| formula | space group | theory | CIELAB lightness L* | colour parameter a* | CIELAB yellow-blue coordinate b* | CIELAB chroma C* |
|---|---|---|---|---|---|---|
| ordered MgIn0.5Ga2.5 | Pbam | r²SCAN | 95 | 1 | 1 | 1 |
| AgNiSb4 | P21/c | r²SCAN | 86 | -1 | 2 | 2 |
| LaScS2 | R3m | r²SCAN | 63 | 18 | 29 | 34 |
| Zn2Cu7Y3 | R-3m | r²SCAN | 84 | 0.00 | 9 | 9 |
| PdRhTi | P63/mmc | r²SCAN | 83 | -2 | 3 | 3 |
| Ru2SrSi2 | I4/mmm | r²SCAN | 69 | -1 | 1 | 1 |
| Ir2VTi3 | P-3m1 | r²SCAN | 82 | 0.00 | 1 | 1 |
| ZnCu2Ti2 | I4/mmm | r²SCAN | 83 | 0.00 | 4 | 4 |
| CuMnHf2 | P4/mmm | r²SCAN | 74 | -3 | 8 | 8 |
| Ta5Mn | C2/m | r²SCAN | 80 | 0.00 | 1 | 1 |
| ZnPtCa2 | P21/m | r²SCAN | 77 | -3 | 3 | 4 |
| Sc6Sb2P | P-62m | r²SCAN | 70 | 9 | 5 | 10 |
| CoMoTa2 | P4/mmm | r²SCAN | 80 | 1 | -1 | 2 |
| GaMn3 | P4mm | r²SCAN | 79 | -1 | 4 | 4 |
| Bi5Rh2Mg4 | P2/m | r²SCAN | 86 | 0.00 | 7 | 7 |
| AlPt2Y | P63/mmc | r²SCAN | 75 | 6 | 7 | 9 |
| ReFeBa2O6 | I4/mmm | r²SCAN+U | 46 | -8 | -5 | 9 |
| BaCo2P2 | I4/mmm | r²SCAN | 68 | 2 | 4 | 4 |
| InRu2Sc | P4/mmm | r²SCAN | 69 | -1 | -6 | 6 |
| Sn2CuTa | P4/nmm | r²SCAN | 79 | -1 | 1 | 1 |
| Rh5TaHf2 | Pbam | r²SCAN | 76 | 1 | 1 | 2 |
| Ir3TiCa2Ge4 | P-4m2 | r²SCAN | 79 | 5 | 4 | 7 |
| Rh4SiP | R-3m | r²SCAN | 76 | -1 | -4 | 4 |
| LaRuPF | P4/nmm | r²SCAN | 74 | -5 | 10 | 12 |
| Ni2Ta | I4/mmm | r²SCAN | 77 | 1 | -6 | 6 |
| CoNb | Cmcm | r²SCAN | 81 | 1 | 0.00 | 1 |
| SnSc3 | P63/mmc | r²SCAN | 77 | -3 | 8 | 8 |
| YAuGa3 | I4mm | r²SCAN | 83 | 0.00 | 4 | 4 |
| Pt7Mg | Fm-3m | r²SCAN | 89 | 1 | 7 | 7 |
| Pd5Mg4Sb4 | R3m | r²SCAN | 52 | 14 | -22 | 26 |
| Pd7Sc | Fm-3m | r²SCAN | 80 | 1 | 1 | 1 |
| Al2ZnHf3 | P4/mmm | r²SCAN | 75 | 2 | 1 | 3 |